{"formula": "MgO", "sg": "Fm-3m", "xc": "DFT (PBEsol)", "VRH shear modulus G [GPa]": 125.4, "Hill-averaged Young's modulus [GPa]": 297.5, "single-crystal elastic constant C11 [GPa]": 293.4, "single-crystal elastic constant C12 [GPa]": 90.38, "single-crystal elastic constant C44 [GPa]": 144.4, "isotropic Poisson ratio (VRH)": 0.186, "observed": "shear modulus = 128 GPa (recommended reference value G0, fully dense), Young's modulus = 300 GPa (rock-salt), C11 = 289.2 GPa (single crystal, 298 K), C12 = 92 GPa (single crystal), C44 = 148 GPa (single crystal, 298 K, adiabatic), Poisson's ratio = 0.18 (rock salt, 293 K)"}
{"formula": "SrSe2Te", "sg": "P-421m", "xc": "MACE-MPA-0 (machine-learned potential)", "VRH shear modulus G [GPa]": 11.74, "Hill-averaged Young's modulus [GPa]": 31.16, "single-crystal elastic constant C11 [GPa]": 46.82, "single-crystal elastic constant C12 [GPa]": 34.30, "single-crystal elastic constant C13 [GPa]": 13.52, "single-crystal elastic constant C33 [GPa]": 55.95}
{"formula": "trigonal CMoNTi", "sg": "P-3m1, #164", "xc": "PET-OMat-S (machine-learned potential)", "VRH shear modulus G [GPa]": 150.5, "Hill-averaged Young's modulus [GPa]": 381.9, "single-crystal elastic constant C11 [GPa]": 449.7, "single-crystal elastic constant C12 [GPa]": 147.7, "single-crystal elastic constant C13 [GPa]": 172.3, "single-crystal elastic constant C33 [GPa]": 624.5}
{"formula": "tetragonal Co3Mn", "sg": "P4/mmm, #123", "xc": "MEAM (force field)", "VRH shear modulus G [GPa]": 45.66, "Hill-averaged Young's modulus [GPa]": 126.7, "single-crystal elastic constant C11 [GPa]": 198.0, "single-crystal elastic constant C12 [GPa]": 186.6, "single-crystal elastic constant C13 [GPa]": 177.3, "single-crystal elastic constant C33 [GPa]": 208.2}
{"formula": "B1 lead(II) sulfide", "xc": "DFT (LDA)", "VRH shear modulus G [GPa]": 35.37, "Hill-averaged Young's modulus [GPa]": 89.86, "single-crystal elastic constant C11 [GPa]": 163.9, "single-crystal elastic constant C12 [GPa]": 15.93, "single-crystal elastic constant C44 [GPa]": 20.50, "isotropic Poisson ratio (VRH)": 0.271, "observed": "shear modulus = 32.6 GPa (galena, isotropic mean value for mineral), Young's modulus = 68.95 GPa (polycrystal, resonant ultrasound spectroscopy), C11 = 126.1 GPa (rock salt, 300 K), C12 = 29.8 GPa (cubic), C44 = 24.8 GPa (300 K), Poisson's ratio = 0.267 (treated as isotropic solid)"}
{"formula": "BaSrO2", "sg": "P-6m2", "case": "1 + 1 superlattice", "xc": "hybrid DFT (HSE06)", "VRH shear modulus G [GPa]": 37.20, "Hill-averaged Young's modulus [GPa]": 96.75, "isotropic Poisson ratio (VRH)": 0.300, "aggregate compressional wave velocity VP [km/s]": 4.768, "vt (polycrystal) [km/s]": 2.547, "Debye temperature (elastic) [K]": 319.7}
{"formula": "Pt2Mo-type MoNi2", "xc": "PET-OMat-S (machine-learned potential)", "VRH shear modulus G [GPa]": 99.13, "Hill-averaged Young's modulus [GPa]": 258.7, "isotropic Poisson ratio (VRH)": 0.305, "aggregate compressional wave velocity VP [km/s]": 6.057, "vt (polycrystal) [km/s]": 3.209, "Debye temperature (elastic) [K]": 463.0}
{"formula": "trigonal AsPRu3", "sg": "P3m1, #156", "case": "1 + 1 superlattice", "xc": "PET-OMAD-S (machine-learned potential)", "VRH shear modulus G [GPa]": 59.98, "Hill-averaged Young's modulus [GPa]": 164.4, "frequency of the highest optical mode at Γ in the computed cell [1/cm]": 364.0, "isotropic Poisson ratio (VRH)": 0.370, "aggregate compressional wave velocity VP [km/s]": 5.525, "vt (polycrystal) [km/s]": 2.509}
{"formula": "orthorhombic LaOTe", "sg": "Cmce, #64", "xc": "SevenNet-l3i5 (machine-learned potential)", "VRH shear modulus G [GPa]": 29.04, "Hill-averaged Young's modulus [GPa]": 76.39, "frequency of the highest optical mode at Γ in the computed cell [1/cm]": 420.9, "isotropic Poisson ratio (VRH)": 0.315, "aggregate compressional wave velocity VP [km/s]": 4.039, "vt (polycrystal) [km/s]": 2.099}
{"formula": "tetragonal Co3GaZr4", "sg": "P4/mmm, #123", "xc": "MACE-MPA-0 (machine-learned potential)", "VRH shear modulus G [GPa]": 32.57, "Hill-averaged Young's modulus [GPa]": 89.72, "single-crystal elastic constant C11 [GPa]": 162.5, "single-crystal elastic constant C12 [GPa]": 91.97, "single-crystal elastic constant C13 [GPa]": 101.1, "single-crystal elastic constant C33 [GPa]": 189.0}
{"formula": "Ca2Pt2Zn", "sg": "Immm", "xc": "PET-OMAD-S (machine-learned potential)", "VRH shear modulus G [GPa]": 36.69, "Hill-averaged Young's modulus [GPa]": 96.36, "isotropic Poisson ratio (VRH)": 0.313, "aggregate compressional wave velocity VP [km/s]": 3.933, "vt (polycrystal) [km/s]": 2.051, "Debye temperature (elastic) [K]": 250.0}
{"formula": "C15 LaOs2", "sg": "Fd-3m, #227", "xc": "PET-MAD-S 1.6 (machine-learned potential)", "VRH shear modulus G [GPa]": 26.67, "Hill-averaged Young's modulus [GPa]": 75.41, "single-crystal elastic constant C11 [GPa]": 178.5, "single-crystal elastic constant C12 [GPa]": 129.6, "single-crystal elastic constant C44 [GPa]": 28.27, "isotropic Poisson ratio (VRH)": 0.414}
{"formula": "ZnCdSe2", "sg": "R3m", "case": "2 + 2 superlattice", "xc": "PET-MAD-S 1.6 (machine-learned potential)", "VRH shear modulus G [GPa]": 20.56, "Hill-averaged Young's modulus [GPa]": 54.63, "isotropic Poisson ratio (VRH)": 0.328, "aggregate compressional wave velocity VP [km/s]": 3.852, "vt (polycrystal) [km/s]": 1.947, "Debye temperature (elastic) [K]": 220.2}
{"formula": "KAgBr2", "sg": "P4/mmm", "case": "1 + 1 superlattice", "xc": "PET-OMat-S+D3(BJ) (machine-learned potential)", "VRH shear modulus G [GPa]": 9.94, "Hill-averaged Young's modulus [GPa]": 26.40, "isotropic Poisson ratio (VRH)": 0.329, "aggregate compressional wave velocity VP [km/s]": 2.959, "vt (polycrystal) [km/s]": 1.496, "Debye temperature (elastic) [K]": 163.1}
{"formula": "MnFeCo", "sg": "Cmme", "case": "2 + 2 superlattice", "xc": "MEAM (force field)", "VRH shear modulus G [GPa]": 57.44, "Hill-averaged Young's modulus [GPa]": 155.5, "isotropic Poisson ratio (VRH)": 0.353, "aggregate compressional wave velocity VP [km/s]": 5.593, "vt (polycrystal) [km/s]": 2.664, "Debye temperature (elastic) [K]": 394.0}
{"formula": "orthorhombic Cl5KRbTi", "sg": "Pmm2, #25", "case": "2 + 2 superlattice", "xc": "MACE-MPA-0 (machine-learned potential)", "VRH shear modulus G [GPa]": 5.46, "Hill-averaged Young's modulus [GPa]": 14.65, "isotropic Poisson ratio (VRH)": 0.342, "aggregate compressional wave velocity VP [km/s]": 3.123, "vt (polycrystal) [km/s]": 1.529, "Debye temperature (elastic) [K]": 162.6}